DFT results

Task: estimate the r²SCAN on HSE06 geometries result for Al on Hf's site next to Al on Hf's site in HfZrO4 (Pc) (polar orthorhombic phase, Hf and Zr in alternate (001) planes, charge -1, spin 1/2, about C1 symmetry, nucleus: Hf with 7 O at 2.05 to 2.31 Å, 3.61 Å from the atom with the most spin) (remark: this charge is never the stable one).
Answer: net spin on the atom (in its Voronoi cell) 0.001 electrons

Task: estimate the DD-PBE0 on HSE06 geometries result for C on Al's site next to Mg on Al's site in alpha-Al2O3 (R-3c) (charge +2, spin 1, about C1 symmetry, nucleus: Mg with 6 O at 1.94 to 2.25 Å, part of the defect, 1.97 Å from the atom with the most spin).
Answer: net spin on the atom (in its Voronoi cell) -0.002 electrons

Q: What does DD-PBE0 on HSE06 geometries give for the Sc_Zr–Cl_O center in monoclinic zirconium dioxide (P21/c) (charge -1, spin 1/2, on the O site with 3 Zr at a mean 2.09 Å, about C1 symmetry, nucleus: Zr with 7 O at 2.03 to 2.30 Å, 4.0 Å from the atom with the most spin)?
A: The net spin on the atom (in its Voronoi cell) is 0.024 electrons.

Q: What does PBEsol on HSE06 geometries give for vanadium incorporated on the silicon sublattice in 3C-silicon carbide (F-43m) (3C polytype, charge -1, spin 1, about Td symmetry, nucleus: Si with 4 C at 1.88 to 1.89 Å, 4.35 Å from the atom with the most spin, mean of 6 alike) (remark: not a gapped ground state in this method)?
A: The net spin on the atom (in its Voronoi cell) is 0.005 electrons.

Task: estimate the PBEsol on HSE06 geometries result for the P_N–Be_Ga center in wurtzite gallium(III) nitride (charge 0, spin 1/2, about Cs symmetry, nucleus: P with 3 Ga at 2.24 to 2.25 Å and 1 Be at 2.25 Å, part of the defect and with the most spin).
Answer: net spin on the atom (in its Voronoi cell) 0.377 electrons

Q: What does r²SCAN on HSE06 geometries give for the In_Sn–In_Sn center in cassiterite (stannic oxide) (charge -1, spin 1/2, about Cs symmetry, nucleus: Sn with 6 O at 2.05 to 2.08 Å, 4.76 Å from the atom with the most spin, mean of 2 alike)?
A: The net spin on the atom (in its Voronoi cell) is 0.000 electrons.

Task: estimate the hybrid DFT (HSE06) result for the Mg_Ga–Mg_Ga center in zinc-blende gallium(III) phosphide (F-43m) (charge -1, spin 1/2, about C2v symmetry, nucleus: P with 4 Ga at 2.35 to 2.37 Å, 3.76 Å from the atom with the most spin, mean of 4 alike) (remark: probably depends on the cell's size).
Answer: net spin on the atom (in its Voronoi cell) 0.024 electrons, net s spin on the atom (in its PAW sphere) 0.001 electrons and net p spin on the atom (in its PAW sphere) 0.016 electrons

Task: estimate the PBEsol on HSE06 geometries result for S on O's site next to interstitial H in α-quartz SiO2 (P3221) (charge 0, spin 1/2, about C1 symmetry, nucleus: Si with 3 O at 1.60 to 1.61 Å and 1 S at 2.09 Å, 2.64 Å from the atom with the most spin) (remark: this charge is never the stable one).
Answer: net spin on the atom (in its Voronoi cell) 0.004 electrons

Q: What does PBEsol on HSE06 geometries give for the W_Hf–Lu_Hf center in monoclinic hafnia (charge -1, spin 1, about C1 symmetry, nucleus: Hf with 7 O at 2.04 to 2.24 Å, 3.41 Å from the atom with the most spin)?
A: The net spin on the atom (in its Voronoi cell) is 0.012 electrons.

Q: What does hybrid DFT (HSE06) give for the P_In–C_P center in zinc-blende indium(III) phosphide (F-43m) (charge 0, spin 1/2, about Cs symmetry, nucleus: In with 1 C at 2.32 Å and 3 P at 2.58 to 2.61 Å, 5.98 Å from the atom with the most spin)?
A: The net spin on the atom (in its Voronoi cell) is 0.025 electrons, the net s spin on the atom (in its PAW sphere) is 0.012 electrons, the net p spin on the atom (in its PAW sphere) is 0.012 electrons and the net d spin on the atom (in its PAW sphere) is 0.002 electrons.

Q: What does hybrid DFT (HSE06) give for the V_O–B_Si center in hafnium orthosilicate (HfSiO4) (I41/amd) (charge 0, spin 1/2, about Cs symmetry, nucleus: Hf with 8 O at 2.12 to 2.29 Å, 6.58 Å from the atom with the most spin)?
A: The net spin on the atom (in its Voronoi cell) is 0.004 electrons and the net d spin on the atom (in its PAW sphere) is 0.002 electrons.

Task: estimate the PBEsol on HSE06 geometries result for Cl on Si's site in diamond cubic Si (Fd-3m) (charge 0, spin 1/2, about C1 symmetry, nucleus: Si with 4 Si at 2.35 to 2.36 Å, 6.82 Å from the atom with the most spin) (remark: may be spin-contaminated).
Answer: net spin on the atom (in its Voronoi cell) 0.010 electrons